Simulation summary

Ti-Ru-Ga compound TiRuGa (P-62m); DFT (PBEsol); second-order elastic constant C33: 258.4 GPa; second-order elastic constant C44: 117.2 GPa; VRH Poisson's ratio: 0.303; speed of sound (longitudinal, polycrystalline): 6.092 km s⁻¹; transverse wave speed cT in a polycrystalline solid: 3.236 km s⁻¹; ΘD (elastic): 442.3 K
YIrInGa4 (P4/mmm); DFT (PBEsol); second-order elastic constant C33: 171.9 GPa; second-order elastic constant C44: 44.45 GPa; VRH Poisson's ratio: 0.293; speed of sound (longitudinal, polycrystalline): 4.377 km s⁻¹; transverse wave speed cT in a polycrystalline solid: 2.369 km s⁻¹; ΘD (elastic): 296.9 K
Ba-Li-Zn compound Ba4LiZn (P4/mmm); DFT (PBEsol); second-order elastic constant C33: 18.76 GPa; second-order elastic constant C44: 10.02 GPa; directionally averaged bare plasma frequency: 2.581 eV; unscreened plasma energy in the basal plane: 2.927 eV; c-axis unscreened plasma energy: 1.687 eV; product of resistivity and electron mean free path, averaged over directions: 25.23 10⁻¹⁶ Ω m²
Nb3Mo3Pt2 (R32); DFT (PBEsol); second-order elastic constant C33: 345.6 GPa; second-order elastic constant C44: 127.7 GPa; VRH Poisson's ratio: 0.326; speed of sound (longitudinal, polycrystalline): 5.574 km s⁻¹; transverse wave speed cT in a polycrystalline solid: 2.833 km s⁻¹; ΘD (elastic): 374.7 K
Ca-Zn-Ga compound Ca3Zn2Ga (P4/mmm); DFT (PBEsol); second-order elastic constant C33: 64.34 GPa; second-order elastic constant C44: 39.15 GPa; VRH Poisson's ratio: 0.220; speed of sound (longitudinal, polycrystalline): 4.453 km s⁻¹; transverse wave speed cT in a polycrystalline solid: 2.669 km s⁻¹; ΘD (elastic): 306.6 K
Ti3AlC2N2 (P3m1); DFT (PBEsol); second-order elastic constant C33: 462.9 GPa; second-order elastic constant C44: 149.9 GPa; VRH Poisson's ratio: 0.328
SrScPt2Ga2 (P-3m1); DFT (PBEsol); second-order elastic constant C33: 98.41 GPa; second-order elastic constant C44: 21.20 GPa; directionally averaged bare plasma frequency: 4.645 eV; unscreened plasma energy in the basal plane: 5.328 eV; c-axis unscreened plasma energy: 2.820 eV; product of resistivity and electron mean free path, averaged over directions: 13.31 10⁻¹⁶ Ω m²
MgGeTe2 (R-3m); DFT (PBEsol); second-order elastic constant C33: 80.34 GPa; second-order elastic constant C44: 36.98 GPa; VRH Poisson's ratio: 0.255; speed of sound (longitudinal, polycrystalline): 4.096 km s⁻¹; transverse wave speed cT in a polycrystalline solid: 2.348 km s⁻¹; ΘD (elastic): 262.0 K
Ni-Au-Sn compound Ni3AuSn2 (P6/mmm); DFT (PBEsol); second-order elastic constant C33: 245.7 GPa; second-order elastic constant C44: 52.89 GPa; directionally averaged bare plasma frequency: 4.599 eV; unscreened plasma energy in the basal plane: 3.557 eV; c-axis unscreened plasma energy: 6.175 eV; product of resistivity and electron mean free path, averaged over directions: 14.75 10⁻¹⁶ Ω m²
MgMoN2 (P63/mmc), at 3 GPa; r2SCAN meta-GGA; second-order elastic constant C33: 576.2 GPa; second-order elastic constant C44: 192.8 GPa; VRH Poisson's ratio: 0.199; speed of sound (longitudinal, polycrystalline): 9.320 km s⁻¹; transverse wave speed cT in a polycrystalline solid: 5.715 km s⁻¹; ΘD (elastic): 885.4 K
SnHg2SiAs4 (I-42m); DFT (PBEsol); second-order elastic constant C33: 83.17 GPa; second-order elastic constant C44: 31.65 GPa; VRH Poisson's ratio: 0.333; speed of sound (longitudinal, polycrystalline): 3.649 km s⁻¹; transverse wave speed cT in a polycrystalline solid: 1.828 km s⁻¹; ΘD (elastic): 206.1 K
Y-Zr-Al compound YZr2Al (P4/mmm); HSE12; second-order elastic constant C33: 113.3 GPa; second-order elastic constant C44: 48.75 GPa; VRH Poisson's ratio: 0.260; speed of sound (longitudinal, polycrystalline): 5.079 km s⁻¹; transverse wave speed cT in a polycrystalline solid: 2.891 km s⁻¹; ΘD (elastic): 338.2 K
lanthanum ruthenium zinc boride LaRuZnB2 (I-4m2); HSE12s; second-order elastic constant C33: 171.3 GPa; second-order elastic constant C44: 56.20 GPa; VRH Poisson's ratio: 0.252; speed of sound (longitudinal, polycrystalline): 5.230 km s⁻¹; transverse wave speed cT in a polycrystalline solid: 3.011 km s⁻¹; ΘD (elastic): 403.8 K
Lu2CN2O2 (P6_3/mmc); DFT (PBEsol); second-order elastic constant C33: 268.1 GPa; second-order elastic constant C44: 11.24 GPa; VRH Poisson's ratio: 0.398
zirconium ruthenium zinc germanide ZrRu4Zn2Ge (P4/mmm); DFT (PBEsol); second-order elastic constant C33: 301.8 GPa; second-order elastic constant C44: 116.2 GPa; VRH Poisson's ratio: 0.311; speed of sound (longitudinal, polycrystalline): 5.734 km s⁻¹; transverse wave speed cT in a polycrystalline solid: 3.002 km s⁻¹; ΘD (elastic): 413.6 K
palladium platinum nickel germanide PdPtNi2Ge2 (P4mm); DFT (PBEsol); second-order elastic constant C33: 335.1 GPa; second-order elastic constant C44: 40.48 GPa; directionally averaged bare plasma frequency: 3.354 eV; unscreened plasma energy in the basal plane: 3.510 eV; c-axis unscreened plasma energy: 3.016 eV; product of resistivity and electron mean free path, averaged over directions: 27.03 10⁻¹⁶ Ω m²